DFT-LDA gives monoclinic ordered In₀.₅Ga₀.₅Te₀.₂₅Se₀.₅S₀.₂₅ (space group Pm) a theoretical band gap of 0.32 eV.
LAK gives neutral interstitial helium in cubic SnInAu (space group F-43m) (24-site supercell, all Δμ = 0 relative to the elemental phases) (remark: doubtful: it includes the strain energy of another functional's geometry) a formation energy of 0.52 eV.
HSE06 hybrid DFT predicts that an iodine substitutional on selenium (site 4 of 4) in monoclinic Sn₂Pb₅Se₇ (space group C2/m) (1 out of 14) (remark: doubtful) has a substitution energy of 0.72 eV.
HSE06 hybrid DFT gives a neutral vacant copper site (site 3 of 4) in triclinic InCu₃Ag (space group P-1) (30-site supercell, all Δμ = 0 relative to the elemental phases) (remark: doubtful: it includes the strain energy of another functional's geometry) a formation energy of 0.55 eV.
v2-sregTM predicts that a bismuth substitutional on tungsten (11-fold site) in triclinic Al₄W (space group P1) (1 out of 6) has a density of states within about 0.4 eV of the Fermi level of 0.309 states/eV per atom.
DFT (PBEsol) gives an arsenic substitutional on sulfur (site 1 of 2) in monoclinic ordered ZnS₀.₅Se₀.₂₅Te₀.₂₅ (space group Pm) (-2.4% biaxial strain in the (001) plane ({10-10} of the parent hexagonal lattice), 1 in 8 substituted) a lattice constant a of 6.349 Å, a lattice constant b of 3.866 Å, a lattice constant c of 7.034 Å, a mean distance from the doped site to its 4 nearest neighbours of 2.362 Å and a change in volume per atom of 0.604 %.
HSE06 hybrid DFT gives a tin substitutional on indium in tetragonal In₂Ni₄Sr (space group I4/mcm) (1 out of 8) (remark: doubtful: it includes the strain energy of another functional's geometry) a substitution energy of -0.52 eV.
HSE06 hybrid DFT gives a bismuth substitutional on tellurium (site 2 of 7) in monoclinic ordered WS₀.₂₅Te₁.₇₅ (space group Cm) (1 out of 14) a theoretical widest gap near the Fermi level of 0.728 eV and a theoretical gap between filled and empty levels of 0.000 eV.
DFT-LDA gives Pb substituting for Nb (14-fold site) in Ta4Nb3V (space group P4/mmm) (1 in 12) a density of states within about 0.4 eV of the Fermi level of 1.263 states/eV per atom.
optB86b-vdW predicts that a (11-20)-oriented surface of rhombohedral Sc₂AsS (space group R-3m) (13.1 Å slab) (remark: doubtful: it includes the strain energy of another functional's geometry) has a surface energy of 1.42 J/m².
HSE06 hybrid DFT gives orthorhombic Sn₂Ti (space group Fddd) a density of states within about 0.4 eV of the Fermi level of 0.462 states/eV per atom.
OFR2 predicts that a gallium substitutional on magnesium in tetragonal Al₃Ag₄MgCa₂ (space group P-4m2) (1 out of 4) has a density of states within about 0.4 eV of the Fermi level of 0.507 states/eV per atom.
DFT-LDA gives orthorhombic LiRbO (space group Pnma) a theoretical smallest direct gap of 2.429 eV.
PET-OMAD-S (machine-learned potential) predicts that tetragonal GaRu₂Sc₂Hf (space group I4/mmm) has a volume of 16.8 Å³ per atom.
r2SCAN meta-GGA gives a sulfur substitutional on selenium in tetragonal HgLiFrSe₂ (space group I-4m2) (1 out of 10) a substitution energy of 0.02 eV.
DFT-LDA gives Sc4AgAuHgAl (space group C2/m) (remark: doubtful: it includes the strain energy of another functional's geometry) an energy of mixing from Sc4Ag2HgAl and Sc4Au2HgAl in the R-3m structure of -2.120 meV/atom.